Simulation summary

When the gas-phase reaction BCl2(NHiPr) → BCl2(NH2) + propene is calculated with ωB97M(2)//PBE0-D3(BJ) (remark: not checked against measurements), the one-step enthalpy of the transition state relative to the reactants at 298 K is 329.7 kJ mol⁻¹.

We ran RPBE//PBE0-D3(BJ) on the gas-phase reaction SiH3F → SiHF + H2 (remark: the same calculation in ωB97M-V missed its lab check on main-group barriers) and found that its Eyring activation enthalpy at 298 K (single step) is 241.4 kJ mol⁻¹.

When the bimolecular gas-phase addition step HI + WO2Cl2 → WO(OH)Cl2I is calculated with PW6B95-D3(BJ)//ωB97X-D3(BJ) (remark: not checked against measurements; part of the path wasn't followed, so the barrier may be higher), the activation enthalpy ΔH‡ at 298 K for the singlet pathway from isolated reactants is 40.8 kJ mol⁻¹.

We ran ωB97M-V//PBE0-D3(BJ) on the gas-phase reaction SnMe3(NHiPr) → SnHMe3 + HN=CMe2 (remark: not checked against measurements) and found that its one-step enthalpy of the transition state relative to the reactants at 298 K is 234.5 kJ mol⁻¹, its single-step Gibbs free energy barrier at 298 K and 1 bar is 238 kJ mol⁻¹, its single-step Gibbs free energy barrier at 500 K and 1 bar is 238 kJ mol⁻¹ and its single-step Gibbs free energy barrier at 700 K and 1 bar is 238 kJ mol⁻¹.

We ran RPBE//PBE0-D3(BJ) on the gas-phase reaction Ti(N(CH3)2)4 → Ti(CH3NCH2)(N(CH3)2)2 + HN(CH3)2 (remark: the same calculation in ωB97M-V missed its lab check on main-group barriers; the saddle lies below the separated products) and found that its Eyring activation enthalpy at 298 K (single step) is 136.9 kJ mol⁻¹.

We ran PW6B95-D3(BJ)//ωB97X-D3(BJ) on the gas-phase abstraction pathway from NbI5 + CH3 to NbI4 + CH3I (remark: the same calculation in ωB97M-V missed its lab check on activation energies) and found that its activation enthalpy ΔH‡ at 298 K for the doublet pathway from isolated reactants is -8.3 kJ mol⁻¹.

We ran PW6B95-D3(BJ)//ωB97X-D3(BJ) on the gas-phase reaction Al(CH3)3 + Si(OH)(OSiH3)3 → Al(CH3)2(OH) + Si(CH3)(OSiH3)3 (second reactant: a molecular model of a lone silanol; surface modeled: silica) (remark: not checked against measurements) and found that its activation enthalpy ΔH‡ at 298 K for the singlet pathway from isolated reactants is 8.3 kJ mol⁻¹.

We ran ωB97M(2)//ωB97M-V on the gas-phase reaction CH3CH(CH3)NCCH2 → CH3CHCH2 + CH2CNH (remark: the same calculation in ωB97M-V missed its lab check on main-group barriers) and found that its Eyring activation enthalpy at 298 K (single step) is 280.2 kJ mol⁻¹.

We ran ωB97M-V//ωB97X-D3(BJ) on the gas-phase reaction HfCp2Cl2 + Si(OH)(NH2)3 → Hf(OSi(NH2)3)CpCl2 + CpH (second reactant: a molecular model of a silanol on nitride; surface modeled: silicon nitride) (remark: not checked against measurements; another of the model's groups binds in the highest saddle, which may lie too low) and found that its activation enthalpy ΔH‡ at 298 K for the singlet pathway from isolated reactants is 28.5 kJ mol⁻¹.

We ran PBE0-D3(BJ) on the gas-phase reaction Si(NMe2)3(NEt2) → Si(NHEt)(NMe2)3 + C2H4 (remark: not checked against measurements) and found that its one-step enthalpy of the transition state relative to the reactants at 298 K is 279.4 kJ mol⁻¹ and its entropy of activation at 298 K and 1 bar (one step) is -10 J/(mol K).

We ran PBE0-D3(BJ) on the gas-phase reaction WO2(NMe2)2 → WO2H(NMe2) + MeN=CH2 (remark: not checked against measurements) and found that its one-step enthalpy of the transition state relative to the reactants at 298 K is 215.2 kJ mol⁻¹ and its entropy of activation at 298 K and 1 bar (one step) is -6 J/(mol K).

We ran CCSD(T)//PBE0-D3(BJ) on the gas-phase reaction In(vinyl)Cl2 → InHCl2 + C2H2 (remark: not checked against measurements) and found that its one-step enthalpy of the transition state relative to the reactants at 298 K is 259.0 kJ mol⁻¹.

We ran r²SCAN-D4//ωB97X-D3(BJ) on the gas-phase silylation TiCl4 + Si2Cl6 → Ti(SiCl3)Cl3 + SiCl4 (remark: not checked against measurements) and found that its activation enthalpy ΔH‡ at 298 K for the singlet pathway from isolated reactants is 222.0 kJ mol⁻¹.

When the gas-phase reaction NbCl5 + NH3 → NbCl4(NH2) + HCl is calculated with CCSD(T)//PBE0-D3(BJ) (remark: not checked against measurements; the barrier from the reactants' complex may be much higher), the apparent enthalpy barrier of the single step at 298 K, relative to infinitely separated reactants is 27.7 kJ mol⁻¹.

When the gas-phase reaction Zn(OEt)2 + H2S → Zn(OEt)(SH) + EtOH is calculated with PBE0-D3(BJ) (remark: not checked against measurements; the reactants first form a complex; the barrier from the reactants' complex may be much higher), the apparent enthalpy barrier of the single step at 298 K, relative to infinitely separated reactants is -29.6 kJ mol⁻¹ and the Eyring activation entropy of one step at 298 K and 1 bar, with separated reactants as reference is -152 J/(mol K).

We ran r²SCAN-D4//ωB97X-D3(BJ) on the gas-phase abstraction Ni(tmeda)Cl2 + CH3 → Ni(CH3N(CH2)CH2CH2N(CH3)CH3)Cl2 + CH4 (tmeda: tetramethylethylenediamine) (remark: the same calculation in ωB97M-V missed its lab check on activation energies; spin-contaminated) and found that its activation enthalpy ΔH‡ at 298 K for the doublet pathway from isolated reactants is 54.8 kJ mol⁻¹.